Simulation summary

Task: estimate the rev-vdW-DF2 result for a neutral O interstitial in GeSe2 in P-3m1 (27-atom cell, Se-rich).
Answer: E$_{f}$ -0.91 eV

Q: What does DFT (PBEsol) give for a (10$\bar{1}$0) slab of R8 germanium (3.6 Å layer with hydrogen surface passivation)?
A: The electron affinity (EA) is 3.16 eV.

Task: estimate the DFT-LDA result for the (110) surface of NiCu in Pm-3m (7.9 Å film).
Answer: theoretical band gap E$_{g}$ 0.00 eV

Q: What does SevenNet-l3i5 (machine-learned potential) give for a (11$\bar{2}$0) slab of ZrSiC$_{2}$ in R3m, #160 (9.9 Å thick film)?
A: The surface energy per unit area is 0.79 J/m^2.